{"compound": "ZnPbO3", "space_group": "R3c", "system": "on the lattice of ZnMoO3", "method": "GGA-PBEsol", "average distance from each atom to its closest neighbor [angstrom]": 1.964, "⟨d⟩ from the Pb site to its 6 NNs [angstrom]": 2.140}
{"compound": "Ba2Ni4In3Ga", "space_group": "P-4m2", "method": "GGA-PBEsol", "D_calc [g/cm³]": 7.314, "average distance from each atom to its closest neighbor [angstrom]": 2.724, "a [angstrom]": 4.558, "cell length c [angstrom]": 10.09, "average first-shell bond length around the Ni site [angstrom]": 2.582}